DFT results

rhombohedral PbZnSeTe (R3m) by GGA-PBEsol -> volume 33.0 Å³/atom
orthorhombic TaV3O8 (Amm2), uniaxially strained by -1% along [010] by GGA-PBEsol -> largest V–ligand distance in the first coordination shell 2.025 Å, average transverse strain 0.432 %
orthorhombic GaB3N3P (Pmm2) by PET-OMat-S+D3(BJ) (machine-learned potential) -> lowest zone-centre optic mode frequency (negative when imaginary) 26.33 1/cm
silicon phosphide, 2D sheet, biaxial strain ε∥ = +2% by r²SCAN -> electron affinity (EA) 4.05 eV